DFT results

formula & symmetry & system & functional & remark & defect formation energy [eV] \\
\hline
La2Pt5Zn5 & Pmmm, #47 & neutral missing La atom (next to 10 Pt and 8 Zn), supercell size: 24 atoms, reference: pure elements & DFT (PBEsol) & - & 4.80 \\
Ti6GeSi2 & P31m, #157 & neutral missing Ti atom (4-fold site), supercell size: 54 atoms, reference: pure elements & DFT (r2SCAN) & - & 2.58 \\
In2GaP3 & Cm, #8 & neutral missing In atom (site 3 of 4), supercell size: 36 atoms, reference: pure elements & vdW-DF2 & doubtful: it includes the strain energy of another functional's geometry & 2.38 \\
Y3RuAu2 & P4/mmm, #123 & neutral missing Au atom, supercell size: 24 atoms, reference: pure elements & DFT (PBEsol) & doubtful & 1.93 \\
ScNiSi3 & Cmmm, #65 & neutral interstitial Sc, supercell size: 50 atoms, reference: pure elements & DFT (r2SCAN) & - & 1.21 \\
Ba2Mg17 & R-3m, #166 & neutral missing Mg atom (12-fold site), supercell of 38 atoms, under barium-rich conditions & mBEEF & doubtful: it includes the strain energy of another functional's geometry & 0.95 \\
InAl8 & I4/mmm, #139 & neutral In-on-Al antisite (next to 10 Al and 2 In), supercell of 27 atoms, under aluminum-rich conditions & r²SCAN+SOC & - & -0.08 \\
Ta3WS7Se & Cm, #8 & neutral interstitial S, supercell size: 36 atoms, reference: pure elements & hybrid DFT (HSE06) & doubtful: it includes the strain energy of another functional's geometry & 2.02 \\
Zr3TiAs4 & P3m1, #156 & neutral missing As atom (site 2 of 4), supercell size: 32 atoms, reference: pure elements & MACE-MPA-0 (machine-learned potential) & - & 3.62 \\
Pb2SeTe & I4_1/amd, #141 & neutral Se-on-Pb antisite, supercell size: 32 atoms, reference: pure elements & optB86b-vdW & doubtful: it includes the strain energy of another functional's geometry & 2.04 \\
AgH2SO5 & P-1, #2 & neutral missing Ag atom (site 2 of 2), supercell size: 36 atoms, reference: pure elements & r²SCAN+D3(BJ)-ATM & - & 1.98 \\
Ir2Rh & P4/mmm, #123 & neutral missing Ir atom (next to 12 Ir), supercell of 54 atoms, under iridium-rich conditions & MACE-MPA-0 (machine-learned potential) & - & 1.92 \\